First-principles data

crystal & space group & experimental value & functional & result \\
\hline
tetragonal Pd8Au & I4/mmm, tetragonal & - & r2SCAN & n(Pd 4d) per atom summed over filled states 9.3; centroid of the occupied Pd 4d PDOS (EF = 0) -2.44 eV; n(Au 5d) per atom summed over filled states 9.7; centroid of the occupied Au 5d PDOS (EF = 0) -4.11 eV \\
cubic Sc2Rh2O7 & Fd-3m, cubic & - & r2SCAN & K/μ 2.30; speed of longitudinal sound waves 7.81 km s⁻¹; S-wave velocity VS 4.10 km s⁻¹; Debye sound velocity vD 4.59 km s⁻¹; θD 620 K; κL,min 1.8 W/m-K \\
orthorhombic Ca(ClO2)2 & Ccce, orthorhombic & Ca(ClO2)2 (phase not stated): density 2.71 g/cm³ (298 K) & r2SCAN+rVV10 & modulus of elasticity in shear 26.5 GPa; Young's modulus 64.5 GPa; lateral contraction ratio ν 0.22; crystallographic density Dx 2.96 g/cc; bulk modulus 32.8 GPa; universal elastic anisotropy (AU) 1.5 \\
tetragonal ordered LaGa0.8Al0.2 & P4/mmm, tetragonal & - & r2SCAN & ρλ figure of merit along the worst transport axis 30.2 ×10⁻¹⁶ Ω m² \\
orthorhombic Au3Si & Pmmn, orthorhombic & - & r2SCAN & DOS at the Fermi level (SOC included) 0.27 per eV per atom \\
Rb3PaSb3Se8 & R-3m & - & r2SCAN+rVV10 & size of the spin moment per protactinium atom with spin-orbit interaction included 0.87 μ_B; net spin moment with SOC 0.92 μB per formula unit \\
rhombohedral Tl3Tm3PaS8 & R-3m, rhombohedral & - & r2SCAN+rVV10 & electron DOS effective mass 2.6 m_0; effective density of states for electrons at T = 300 K 1e+20 cm⁻³; ΔE to next CB (same spin) 0.01 eV; hole effective mass 35 m_0; hole DOS mass mdh 13 m_0; effective density of states in the valence band at 300 K 1.1e+21 cm⁻³ \\
monoclinic BaCoN3 & C2/m, monoclinic & - & r2SCAN & elastic modulus c11 79.1 GPa; elastic modulus c12 27.3 GPa; elastic modulus c13 25.3 GPa; elastic modulus c22 48.0 GPa; elastic modulus c23 35.4 GPa; elastic modulus c33 102 GPa \\
tetragonal Nd2MoC2 & P4_2/mnm, tetragonal & - & r2SCAN & density of electronic states at εF 0.42 per eV per atom \\
cubic V6CoAs & Pm-3, cubic & - & r2SCAN & modulus of elasticity in shear 96.5 GPa; Young's modulus 250 GPa; lateral contraction ratio ν 0.30; crystallographic density Dx 7.14 g/cc; bulk modulus 204 GPa; universal elastic anisotropy (AU) 0.09 \\
orthorhombic Sr2Ge2Bi & Cmmm, orthorhombic & - & r2SCAN+rVV10 & ΔHf -0.72 eV per atom \\
monoclinic Bi3Te2Se2 & C2/m, monoclinic & - & r2SCAN+rVV10 & density of electronic states at εF 0.38 per eV per atom \\
tetragonal CoPt9Sn2 & P4/mmm, tetragonal & - & r2SCAN & shortest Co–Pt distance 2.73 Å; smallest platinum–platinum separation d_min 2.73 Å; shortest Pt–Sn distance 2.81 Å \\
monoclinic AgBiSnS3 & P2_1/m, monoclinic & - & r2SCAN+rVV10 shifted to the HSE06 gap & n∞ 3.44; electronic contribution to the dielectric constant 11.8; RI at 589 nm 4.44; optical anisotropy Δn in the long-wavelength limit 0.386; birefringence Δn at 589 nm 0.649; photon energy hν at the 1 per micron onset of direct absorption 1.64 eV \\
monoclinic Sr2Pd2As & C2/m, monoclinic & - & r2SCAN+rVV10 & As-site Vzz -9.48 ×10²¹ V/m²; η of the EFG at As 0.60; As quadrupolar coupling constant CQ (absolute value) 71.3 MHz; frequency of the uppermost As NQR line 37.7 MHz \\
orthorhombic Ba2TaMoN5 & Cmc2_1, orthorhombic & - & r2SCAN & Ta-site Vzz 22.9 ×10²¹ V/m²; η of the EFG at Ta 0.84; Ta quadrupolar coupling constant CQ (absolute value) 1756 MHz; frequency of the uppermost Ta NQR line 348 MHz; Mo-site Vzz -8.44 ×10²¹ V/m²; η of the EFG at Mo 0.60 \\